{"compound": "heavily antimony-doped silicon (Fd-3m, 3.12% of sites substituted, 1.5×10²¹ cm⁻³)", "system": "periodically repeated neutral dopants, lattice constants fixed at the undoped r2SCAN values, no SOC", "method": "LAK on r²SCAN geometries", "remark": "not checked against measurements", "n/N_D": 1}
{"compound": "layered hexagonal GaN alloyed with Zn and Si (12.5% and 12.5% of the cation sublattice, respectively), flat layers imposed", "system": "fully relaxed Ga₃₆Zn₆Si₆N₄₈ supercell, one special quasi-random structure", "method": "r²SCAN", "remark": "not checked against measurements", "a-axis lattice parameter [Å]": 3.287, "lattice parameter c [Å]": 4.673}
{"compound": "one F atom on free-standing monolayer 1H-MoS2 with O in place of one S of the upper face", "system": "where it lands from above", "method": "r²SCAN+rVV10", "height above the sheet's mid-plane [Å]": 3.12, "F Bader charge [e]": -0.54, "magnetic moment in the PAW sphere of F [μB]": 0.23, "shortest guest–sheet F–S distance [Å]": 1.79, "maximum displacement of the membrane atoms [Å]": 0.05, "M_tot (spin) [μ_B]": 1}
{"compound": "an extra Na atom in amorphous SiOₓ with x = 1.75", "system": "Fermi level at mid-gap", "method": "r²SCAN+rVV10 on r²SCAN geometries", "remark": "not checked against measurements; the glass is a bond-switching model", "energetically favoured charge state [e]": 1}
{"compound": "reaction Rh(acac)(CO)2* + O* → Rh(CO)2* + CH3C(O)2CHC(CH3)O* on Rh(111) precovered with 5.1 O per nm²", "system": "1.57 nm² cell, acac: acetylacetonate", "method": "harmonic transition-state theory on rev-vdW-DF2", "remark": "this method missed its lab check on clean surfaces' barriers; the barrier may be too low, as DFT didn't follow the whole path; DFT didn't follow the whole path; may be too fast, as any rise to the separated fragments isn't counted", "log₁₀(k_1/s⁻¹), forward step, per site with θ = 1 for each adsorbed reactant, T = 200 °C": -4.4, "log₁₀(k_1/s⁻¹), forward step, per site with θ = 1 for each adsorbed reactant, T = 300 °C": -1.3, "log₁₀(k_1/s⁻¹), forward step, per site with θ = 1 for each adsorbed reactant, T = 400 °C": 0.9}
{"compound": "gas-phase reaction BCl₃⁻ → BCl₂⁻ + Cl", "method": "ωB97M-V//ωB97X-D3(BJ)", "remark": "not checked against measurements", "energy change on dissociation at 0 K [eV]": 4.15}
{"compound": "wurtzite-type AlN with yttrium substituted on 16.7% of the cation sites", "system": "(0001) layer, +2% biaxial strain, one quasi-random Al₄₀Y₈N₄₈ structure, lowest polarization-inversion path found with no constraint on the path, 48 formula units", "method": "HSE06 on r²SCAN+rVV10 geometries", "calculated E_gap (at the transition state) [eV]": 4.1}
{"compound": "gas-phase dissociative electron attachment e⁻ + phenol → OPh⁻ + H", "method": "PBE0-D3(BJ)//ωB97X-D3(BJ)", "remark": "not checked against measurements", "minimum energy thermochemically required for the reaction at 0 K [eV]": 1.39}
{"compound": "low-cristobalite SiO₂ (101) facet terminated by single silanols at 4.9/nm²", "system": "surface O atom (bonded to Si, and to Hf of the adsorbate; 0.3 Å below the adsorbate-free surface's top heavy atom) beside the adsorbed product of the step O-HfCl3* + H2O → O-HfCl2(OH)* + HCl (earlier: HfCl4 binds at O-H and loses Cl as HCl), at a coverage of 0.61/nm²", "method": "r²SCAN on r²SCAN+rVV10 geometries", "remark": "the product may have lower forms", "initial-state Bader charge of O (no core hole) [e]": -1.43, "Bader charge on O in the core-hole state, including the charge of the hole [e]": -0.82}
{"compound": "adsorbed Al(CH₂CHCH₂)(N(CH₃)₂) on NiAl(110) with Al/Ni termination", "method": "r²SCAN+rVV10//rev-vdW-DF2", "remark": "the same calculation in rev-vdW-DF2 missed its lab check", "formation energy ΔE_f with respect to solid aluminum and gaseous CH₄, NH₃ and H₂ [eV]": 3.41}
{"compound": "O/β-Si₃N₄(0001) (single adatom, clean surface)", "method": "r²SCAN+rVV10", "remark": "this method missed its lab check on barriers; the surface is metastable, as it has a lower form", "E_a for hopping along the fast-diffusion direction [eV]": 1.403}
{"compound": "Pca2₁ HfO₂ with 6.25% La on cation sites, compensated by vacancies on 1.56% of O sites", "system": "Hf₃₀La₂O₆₃ SQS (one configuration), (001) film, in-plane strain +3% biaxial, single domain, long axis labelled 1, polarization axis labelled 3 with its sense taken from the fluorite parent", "method": "r²SCAN+rVV10", "remark": "not checked against measurements", "stiffness tensor element c44 [GPa]": 79, "stiffness tensor element c55 [GPa]": 32, "stiffness tensor element c66 [GPa]": 79}
{"compound": "amorphous InZnO_x (In/Zn = 1/3)", "system": "O atom (bonded to 1 In and 3 Zn; 3.69 Å from the defect) at interstitial H (charge -1; as H on metal; nearest metals Zn at 1.7 Å, Zn at 1.8 Å, Zn at 2.5 Å, Zn at 2.6 Å and Zn at 3.0 Å)", "method": "r²SCAN", "remark": "such values missed their lab check; a learned potential made the glass; usually not the lowest form at this charge; includes a lasting rearrangement of the glass; the sign means little, as η is near 1", "¹⁷O C_Q [MHz]": 1.35, "electric field gradient asymmetry parameter": 0.93}
{"compound": "gas-phase silylation Sc(MeCp)3 + SiH4 → Sc(MeCp)2(SiH3) + MeCpH", "system": "MeCpH: 1-methylcyclopentadiene", "method": "ωB97X-D3(BJ)", "entropy of the singlet transition state relative to the separated reactants at 298 K and 1 bar [J/(mol K)]": -153.2, "ZPVE term in the enthalpy barrier for the singlet channel with respect to infinitely separated reactants [kJ mol⁻¹]": 1.7}
{"compound": "gaseous Ta(OEt)", "system": "name: ethoxotantalum", "method": "ωB97M-V//ωB97X-D3(BJ)", "GS spin multiplicity": 3}
{"compound": "AuAl₂", "space_group": "Fm-3m", "system": "cubic fluorite phase, [111] tensile loading, zero lateral and shear stresses", "method": "RPBE", "true tensile stress σ at ε = 15% [GPa]": 12.3, "true tensile stress σ at ε = 17.5% [GPa]": 12.7, "true tensile stress σ at ε = 20% [GPa]": 13.0, "true tensile stress σ at ε = 22.5% [GPa]": 13.1, "true tensile stress σ at ε = 25% [GPa]": 12.8, "true tensile stress σ at ε = 27.5% [GPa]": 11.8}
{"compound": "tellurium–tantalum neutral-atom pair in isolation", "system": "lowest state found, E(AB) − E(A) − E(B)", "method": "scalar-relativistic PBE0", "remark": "not checked against measurements; lacks spin-orbit coupling, which matters here", "interaction energy at a separation of 1.1 Å [eV]": 191.6, "interaction energy at a separation of 1.2 Å [eV]": 126.7, "interaction energy at a separation of 1.3 Å [eV]": 83.97, "interaction energy at a separation of 1.4 Å [eV]": 56.12, "interaction energy at a separation of 1.5 Å [eV]": 36.56, "interaction energy at a separation of 1.6 Å [eV]": 23.21}
{"compound": "gas-phase dissociative electron attachment e⁻ + ZrCl2(NMe2) → ZrCl(NMe2)⁻ + Cl", "method": "B2GP-PLYP-D3(BJ)//ωB97X-D3(BJ)", "remark": "not checked against measurements", "minimum energy thermochemically required for the reaction at 0 K [eV]": 4.65}
{"compound": "ferroelectric LiNbO3", "space_group": "R3c", "system": "Ce on Li's site", "method": "r²SCAN", "remark": "this charge state isn't settled", "cerium Bader net charge at a total defect charge of +3 [e]": 2.40, "cerium Bader net charge at a total defect charge of +2 [e]": 2.18, "cerium Bader net charge at a total defect charge of +1 [e]": 2.20, "cerium Bader net charge at a total defect charge of -2 [e]": 2.11}
{"compound": "gaseous SnMe⁺", "system": "singlet, cation of: methyltin", "method": "ωB97X-D3(BJ)", "ZPE [eV]": 0.934, "lowest vibrational frequency in the harmonic approximation [1/cm]": 559, "highest harmonic vibrational frequency [1/cm]": 3130}
{"compound": "GaP", "space_group": "F-43m", "system": "carbon replacing phosphorus at the intrinsic stacking fault on the (111) plane, q = -1", "method": "r²SCAN", "Bader charge on C at the site closest to the fault plane [e]": -1.46, "shortest interatomic distance from C at the site adjacent to the fault plane (closest site) [Å]": 2.031, "Bader charge of C far from the fault [e]": -1.46, "d_NN(C) far from the fault [Å]": 2.03}
{"compound": "hydrogenated amorphous carbon (a-C:H) with 36% H (modelled as C96H54)", "system": "one HF molecule, at one cell's lowest site, centred 2.38 Å from the nearest atom of the undisturbed glass, closest contact H to C 2.12 Å", "method": "r²SCAN on r²SCAN+rVV10 geometries", "remark": "not checked against measurements; the glass is a bond-switching model", "insertion energy (from the gas phase, negative when bound) [eV]": -0.43}
{"compound": "the gas-phase reaction TaF5(py) → TaF5 + pyridine", "system": "py: pyridine", "method": "PBE0-D3(BJ)", "interatomic distance from tantalum to the nitrogen atom of the leaving ligand in the reactant [Å]": 2.300, "sum of Wiberg-Mayer bond orders to the leaving ligand": 0.37, "compliance-based force constant of the bond that breaks [N/m]": 131, "net charge on the dissociating ligand in the undissociated reactant from Bader analysis [e]": 0.14, "unrelaxed electronic dissociation energy [kJ mol⁻¹]": 183}
{"compound": "gaseous V(SH)2", "system": "name: bis(sulfanyl)vanadium", "method": "PBE0-D3(BJ)//ωB97X-D3(BJ)", "remark": "not checked against measurements", "IE_v [eV]": 8.54, "adiabatic ionization energy (AIE) [eV]": 7.95, "EA_vert [eV]": 1.65, "adiabatic electron affinity EA_ad [eV]": 1.71, "vertical electron detachment energy of the anion [eV]": 1.80}
{"compound": "a free-standing (011) film of 8 cation layers cut from polar orthorhombic (Pca21) HfO2", "system": "polar axis c, 1×2 cell, with 3 × (OH⁻ added on the positive face and H⁺ added on the negative face) per 74 Å² cell", "method": "r²SCAN+rVV10", "remark": "not checked against measurements; it may have no barrier to the lower form; only metastable", "average cation Bader charge in cation layer 7 (counted from the positive polar surface) [e]": 2.66, "average cation Bader charge in cation layer 8 (counted from the positive polar surface) [e]": 2.60}
{"compound": "polar orthorhombic (Pca21) HfO₂ with 50% Zr on the cation sites, the dopants filling adjacent cation planes in turn, normal to the b axis", "system": "fully relaxed Hf₁₆Zr₁₆O₆₄ supercell, single-domain, x_1 along the long axis and x_3 along P, with P referenced to fluorite", "method": "LDA", "remark": "not checked against measurements", "stress-form piezoelectric constant (e33) [C/m2]": -1.62, "stress-form piezoelectric constant (e31) [C/m2]": -1.23, "stress-form piezoelectric constant (e32) [C/m2]": -1.52, "stress-form piezoelectric constant (e15) [C/m2]": -0.17, "stress-form piezoelectric constant (e24) [C/m2]": 0.74}
{"compound": "a-InGaZnO₄ with an OH site density of 6.9 sites/nm²", "system": "tricarbonyl(trimethylenemethane)ruthenium adsorbed on a full inhibitor layer of (dimethylamino)trimethylsilane (bound by SiMe3(NMe2) + H* → SiC3H9* + C2H7N; 3.4 per nm²), less one molecule per cell,, 1.16 nm² supercell, gas pressure 10 Pa", "method": "transition-state theory on optB88-vdW//r²SCAN+rVV10", "remark": "not checked against measurements; one patch of a glass that a learned potential made; the slab has a lower form; with estimated vibrations", "lg θ_eq for molecular adsorption at 250 °C, with no reactions considered": -7.2}
{"compound": "tetragonal (P42/nmc) Hf0.5Zr0.5O2 with Gd on 6.25% of the cation sites and compensating vacancies on 1.56% of the O sites", "system": "clamped to the polar phase's (111) plane at -2% biaxial strain, in its own lowest orientation, one quasi-random Hf15Zr15Gd2O63 cell", "method": "r²SCAN+rVV10", "remark": "not checked against measurements; the tetragonal cell is distorted, and is tetragonal only on average", "mean optical dielectric constant": 4.82}
{"compound": "fluorinated β-phase Ga₂O₃(010) with 11.6 F per square nanometre", "system": "ligand transfer F* + CCl4 → Cl* + CFCl3, which hands Cl to a top Ga atom (originally bonded to 3 F and 2 O), periodic surface cell, 1.37 nm² in area", "method": "HSE06-D3(BJ)//r²SCAN+rVV10", "remark": "not checked against measurements; includes a rearrangement after desorption; the ligand ends on another atom; the surface is metastable, as it has a lower form", "ΔE_des of the gaseous product [eV]": -0.07}
{"compound": "amorphous MoO3 with 4.1 OH per nm² (a model of molybdenum's native oxide)", "system": "dichlorobis(cyclopentadienyl)hafnium adsorbed, 1.46 nm² cell", "method": "transition-state theory on optB88-vdW//r²SCAN+rVV10", "remark": "not checked against measurements; one patch of a glass that a learned potential made", "Arrhenius desorption activation energy of the intact molecule at 250 °C [eV]": 1.07, "log10 k_des (k_des in s⁻¹) for desorption of the intact molecule at 150 °C": 5.6, "log10 k_des (k_des in s⁻¹) for desorption of the intact molecule at 250 °C": 8.0, "log10 k_des (k_des in s⁻¹) for desorption of the intact molecule at 350 °C": 9.7, "log10 k_des (k_des in s⁻¹) for desorption of the intact molecule at 450 °C": 10.8}
{"compound": "amorphous In-Zn oxide (In:Zn = 1:5)", "system": "O atom (bonded to 1 In and 3 Zn; 3.00 Å from the defect) at an O vacancy holding one H (charge +1; as H on metal; the missing O was bonded to 3 In; nearest metals In at 2.1 Å, In at 2.2 Å, In at 2.9 Å, In at 3.5 Å and Zn at 3.6 Å)", "method": "r²SCAN", "remark": "such values missed their lab check; a learned potential made the glass", "¹⁷O C_Q [MHz]": 1.62, "electric field gradient asymmetry parameter": 0.56}
{"compound": "gas-phase abstraction Ru(dmbd)(CO)3 + H → Ru(CH3C(CH2)C(CH2)CH2)(CO)3 + H2", "system": "dmbd: 2,3-dimethylbutadiene", "method": "transition-state theory with Eckart tunneling on PW6B95-D3(BJ)//ωB97X-D3(BJ)", "remark": "not checked against measurements", "log10 of the high-pressure-limit rate constant (cm³ molecule⁻¹ s⁻¹) at 100 °C": -14.0, "log10 of the high-pressure-limit rate constant (cm³ molecule⁻¹ s⁻¹) at 200 °C": -13.3, "log10 of the high-pressure-limit rate constant (cm³ molecule⁻¹ s⁻¹) at 300 °C": -12.9, "log10 of the high-pressure-limit rate constant (cm³ molecule⁻¹ s⁻¹) at 400 °C": -12.5}